Simulation summary

Calculations on a 4-atom Ni cluster on the bare AlN(10-10) surface (most favorable adsorption geometry found, cluster unreacted with the surface) with r²SCAN+rVV10 (remark: this method missed its lab check; the flat form isn't level) yield a binding energy per atom against isolated adatoms (positive if bound) of 0.74 eV, an energy to detach one atom as an isolated adatom of 0.85 eV, an energy per atom relative to the bulk metal of 1.27 eV, a binding energy per atom against free atoms (positive if bound) of 3.58 eV and an energy to split into adsorbed clusters of 2 and 2 atoms of 0.52 eV.
With PBEsol, we obtain for Ta_5 on Si(111):CH3, one CH3 per outermost Si atom (most favorable adsorption geometry found, cluster unreacted with the surface) (remark: the same calculation in r2SCAN+rVV10 missed its lab check; may include a change of the surface itself; rests on an intact structure that is metastable against reacting with the surface) a binding energy per atom against isolated adatoms (positive if bound) of 5.12 eV and an energy to detach one atom as an isolated adatom of 6.78 eV.
Calculations on an adsorbed cobalt cluster of 5 atoms on the clean Ti-terminated TiN(111) surface (most favorable adsorption geometry found, cluster unreacted with the surface) with PBEsol (remark: the same calculation in r2SCAN+rVV10 missed its lab check; includes a change of the slab's own moment; the program warned about an electronic state; the slab's magnetism may be an artefact) yield a binding energy per atom against isolated adatoms (positive if bound) of 0.26 eV and an energy to detach one atom as an isolated adatom of 0.63 eV.
With rev-vdW-DF2, we obtain for a cluster of 6 rhodium atoms on the (101) face of α-cristobalite SiO2 bearing 4.9 silicon-bound CH3 groups per square nanometer (most favorable adsorption geometry found, cluster unreacted with the surface) (remark: the same calculation in r2SCAN+rVV10 missed its lab check; an atom lies within the surface; rests on an intact structure that is metastable against reacting with the surface) a binding energy per atom against isolated adatoms (positive if bound) of 1.74 eV and an energy to detach one atom as an isolated adatom of 2.38 eV.
Calculations on a cluster of 4 Au atoms on pristine, unpassivated wurtzite ZnO(10-10) (most favorable adsorption geometry found, cluster unreacted with the surface) with HSE06+D3(BJ)//r²SCAN+rVV10 (remark: the same calculation in r2SCAN+rVV10 missed its lab check; a larger cell may hold a lower, longer shape) yield a binding energy per atom against isolated adatoms (positive if bound) of 1.04 eV, a binding energy per atom against free atoms (positive if bound) of 2.46 eV and an energy to split into adsorbed clusters of 2 and 2 atoms of 0.52 eV.
With PBEsol, we obtain for a 5-atom Ru cluster on bare TaC(100) (lowest form found, unreacted with the surface) (remark: the same calculation in r2SCAN+rVV10 missed its lab check) a binding energy per atom against isolated adatoms (positive if bound) of 0.84 eV, an energy to detach one atom as an isolated adatom of 0.98 eV, an energy per atom relative to the bulk metal of 1.27 eV, a binding energy per atom against free atoms (positive if bound) of 6.50 eV and an energy to split into adsorbed clusters of 3 and 2 atoms of 1.13 eV.
With PBEsol, we obtain for a 5-atom W cluster on β-Si3N4(10-10) with 4.5 NH2 and 4.5 NH per nm² (lowest form found, unreacted with the surface) (remark: the same calculation in r2SCAN+rVV10 missed its lab check; may include a change of the surface itself; rests on an intact structure that is metastable against reacting with the surface) a binding energy per atom against isolated adatoms (positive if bound) of 4.67 eV and an energy to detach one atom as an isolated adatom of 6.54 eV.
Calculations on a 3-atom Mo cluster on Ru(0001), with a full layer of H in fcc hollows (lowest form found, including any reaction with the surface) with RPBE (remark: the same calculation in r2SCAN+rVV10 missed its lab check; it reacts with the surface, and a lower structure may well be missing) yield a binding energy per atom against isolated adatoms (positive if bound) of 1.58 eV, an energy per atom relative to the bulk metal of 0.84 eV and a binding energy per atom against free atoms (positive if bound) of 4.81 eV.